First-principles data

Bi2InSbTe6 [Cm, monoclinic], sheet, layer count 1 / r2SCAN+D4 (remark: doubtful) / ionization potential 5.3 eV
Mn3Ir intermetallic [P63/mmc, hexagonal], (10-10) surface plane, 13.4 Å thick layer / WC (remark: doubtful: it includes the strain energy of another functional's geometry) / surface energy 3.1 J/m²